Calculated properties

LDA gives Sn at the Rh position in a sheet of RhSbS$_{3}$ (on 1 of 8 sublattice sites) (remark: doubtful: it includes the strain energy of another functional's geometry) a substitution energy of 0.5 eV. PBEsol gives Cu at the Mg position (site 1 of 3) in monoclinic Mg$_{3}$Sc$_{2}$SiO$_{8}$ (space group No. 8) (on 1 of 6 sublattice sites) a substitution energy of 4.9 eV. r2SCAN gives Hf at the La position in tetragonal LaPtGe$_{3}$ (space group No. 107) (on 1 of 5 sublattice sites) a substitution energy of 3.6 eV. HSE06 gives Si at the Ga position (site 5 of 8) in monoclinic ordered GaP$_{0.25}$As$_{0.625}$Sb$_{0.125}$ (space group No. 6) (on 1 of 16 sublattice sites) (remark: doubtful: it includes the strain energy of another functional's geometry) a substitution energy of 1.7 eV.